Relaxed structures from a DFT study of CoCp(CO)2 adsorbed on GaN(0001), with NH2 on three in four of the top Ga atoms and NH3 on the rest

They can include metastable forms and reference structures, such as a clean host or a free molecule. Learned potentials proposed many of the starting structures, and made any amorphous part.

A slab (C7CoGa48H41N60O2), relaxed in r2SCAN+rVV10 with the first 57 atoms held:
159
Lattice="11.0056 0 0 -5.5028 9.5311 0 0 0 33" pbc="T T F"
H 1.828 0.011 5
H -0.904 1.588 5
H 1.828 3.165 5
H 7.331 3.188 5
H 4.598 4.766 5
H 7.33 6.342 5
H 1.827 6.365 5
H -0.904 7.942 5
H 1.828 9.52 5
N 7.339 0.003 6.02
N 4.586 1.588 5.954
N 10.085 1.588 6.02
N 1.836 3.18 6.02
N 7.339 3.174 6.02
N -0.917 4.766 5.954
N 4.582 4.766 6.02
N -3.667 6.357 6.02
N 1.836 6.351 6.02
N -0.921 7.942 6.02
N 4.586 7.943 5.954
N -3.667 9.528 6.02
Ga 3.708 0.068 6.603
Ga 0.917 1.588 6.64
Ga 6.341 1.589 6.604
Ga 3.708 3.109 6.603
Ga -1.795 3.245 6.604
Ga 0.839 4.766 6.603
Ga 6.42 4.766 6.64
Ga -1.795 6.286 6.603
Ga 3.708 6.422 6.603
Ga 0.917 7.943 6.64
Ga 6.342 7.943 6.603
Ga 3.708 9.463 6.604
N 3.668 0 8.56
N 9.171 0 8.56
N 0.917 1.589 8.56
N 6.42 1.589 8.56
N -1.834 3.177 8.56
N 3.668 3.177 8.56
N 0.917 4.766 8.56
N 6.42 4.766 8.56
N -1.834 6.354 8.56
N 3.668 6.354 8.56
N -4.586 7.943 8.56
N 0.917 7.943 8.56
Ga 1.834 0 9.198
Ga 7.337 0 9.198
Ga -0.917 1.589 9.198
Ga 4.586 1.589 9.198
Ga 1.834 3.177 9.198
Ga 7.337 3.177 9.198
Ga -0.917 4.766 9.198
Ga 4.586 4.766 9.198
Ga -3.668 6.354 9.198
Ga 1.834 6.354 9.198
Ga -0.917 7.943 9.198
Ga 4.586 7.943 9.198
N 1.836 0.004 11.144
N -0.912 1.587 11.137
N 4.586 1.587 11.147
N 1.83 3.173 11.137
N 7.337 3.183 11.137
N -0.919 4.767 11.147
N 4.592 4.765 11.136
N 1.831 6.361 11.137
N 7.335 6.354 11.144
N -0.915 7.94 11.145
N 4.588 7.944 11.146
N 1.828 9.528 11.137
Ga 9.164 0.006 11.779
Ga 0.916 1.588 11.804
Ga 6.427 1.593 11.782
Ga 3.664 3.182 11.777
Ga 9.171 3.17 11.782
Ga 0.923 4.767 11.779
Ga 6.421 4.766 11.802
Ga 3.666 6.349 11.775
Ga -1.839 6.356 11.793
Ga -4.58 7.947 11.789
Ga 0.916 7.944 11.805
Ga -1.833 9.526 11.793
N 9.155 0.007 13.719
N 0.917 1.587 13.743
N 6.431 1.6 13.724
N 3.661 3.184 13.715
N 9.174 3.164 13.723
N 0.927 4.768 13.718
N 6.421 4.766 13.74
N -1.844 6.35 13.747
N 3.665 6.345 13.713
N 0.914 7.944 13.745
N -4.58 7.954 13.741
N -1.826 9.524 13.747
Ga 4.591 1.602 14.285
Ga -0.908 4.754 14.29
Ga 4.575 7.944 14.275
Ga 1.843 0.015 14.408
Ga 7.324 0.004 14.397
Ga 10.092 1.577 14.398
Ga 1.831 3.179 14.396
Ga 7.346 3.189 14.399
Ga 4.585 4.761 14.386
Ga 1.838 6.357 14.393
Ga 7.32 6.355 14.403
Ga -0.912 7.927 14.411
N 7.184 0.075 16.315
N 1.977 0.163 16.309
N 10.086 1.412 16.307
N 4.637 1.696 16.279
N 1.736 3.208 16.308
N 7.47 3.276 16.314
N -0.855 4.657 16.282
N 4.616 4.691 16.305
N 1.897 6.43 16.313
N 7.118 6.393 16.304
N -0.844 7.735 16.311
N 4.465 7.952 16.258
H 4.684 2.697 16.543
H -0.007 4.116 16.545
H 3.575 7.484 16.511
H 5.476 1.182 16.594
H 1.824 2.232 16.602
H -1.719 4.184 16.594
H 5.409 5.289 16.557
H 0.989 6.824 16.579
H 4.474 8.938 16.574
H 8.054 0.436 16.7
H 3.777 1.283 16.651
H -0.078 1.824 16.699
H 9.344 1.982 16.706
H 7.359 2.343 16.703
H 2.567 3.645 16.699
H 6.665 3.78 16.674
H 3.811 5.197 16.667
H 1.859 5.489 16.696
H -0.787 5.605 16.661
H -3.657 7.295 16.701
H 5.246 7.432 16.664
H -1.728 7.485 16.735
H 1.643 8.654 16.669
H -2.858 9.048 16.711
H 1.109 0.067 16.826
H 7.636 5.689 16.818
H -0.471 8.524 16.827
H 2.871 7.479 18.676
H 4.796 5.614 18.821
O -2.868 7.945 19.085
O -0.109 1.508 19.443
C -3.976 8.048 19.391
C 3.526 7.302 19.516
C -0.118 0.368 19.593
C 4.527 6.319 19.594
Co 5.396 8.204 19.872
C 3.546 8.035 20.75
C 5.155 6.426 20.888
H 2.912 8.876 20.986
H 5.974 5.814 21.235
C 4.523 7.462 21.615
H 4.764 7.787 22.614
